Calculated properties

CsTlGeBr4 (I4mm, no. 107) by r2SCAN+rVV10 -> band centre from the valence band top (filled shells, Ge 4s) -7.04 eV, electrons per atom (filled shells, Ge 4p) 1.7, electrons per atom (filled shells, Br 4p) 5.4, band centre from the valence band top (filled shells, Br 4p) -2.92 eV
Rb3PbSn2Cl9 (P-3m1, no. 164) by r2SCAN+rVV10 -> band centre from the valence band top (filled shells, Sn 5s) -5.83 eV, electrons per atom (filled shells, Sn 5p) 1.4, electrons per atom (filled shells, Cl 3p) 5.6, band centre from the valence band top (filled shells, Cl 3p) -4.09 eV